Task: estimate the PBEsol result for Rb2TaCl3F (Immm) (remark: without LO-TO splitting).
Answer: ω_max(Γ) 391 cm-1

Task: estimate the EAM (force field) result for Zr2CoNi (P21/m) (-1% biaxial strain in the (001) plane) (remark: doubtful: it relaxed to a cell whose proportions differ from the given one's by over 8%; without LO-TO splitting).
Answer: ω_max(Γ) 283 cm-1

Task: estimate the GFN1-xTB (tight binding) result for Ti₃N (P6₃22) (remark: without LO-TO splitting).
Answer: ω_max(Γ) 348 cm-1

Q: What does PBEsol give for HfIr (P4/mmm) (at the lattice parameters of NbIr) (remark: without LO-TO splitting)?
A: The ω_max(Γ) is 167 cm-1.

Q: What does PBEsol give for Cs₃LaLu₂S₆ (Cm) (remark: without LO-TO splitting)?
A: The ω_max(Γ) is 265 cm-1.

Q: What does SevenNet-l3i5 (machine-learned potential) give for IrZn₂Ge (P6₃/mmc) (remark: without LO-TO splitting)?
A: The ω_max(Γ) is 192 cm-1.

Q: What does PET-MAD-S 1.6 (machine-learned potential) give for Hg₂Zn₂Se₃Te (Cm) ((001)-plane biaxial strain: +2.4%) (remark: without LO-TO splitting)?
A: The ω_max(Γ) is 201 cm-1.

Q: What does SevenNet-0 (machine-learned potential) give for CoNiCuAl₃ (P3m1) (remark: without LO-TO splitting)?
A: The ω_max(Γ) is 277 cm-1.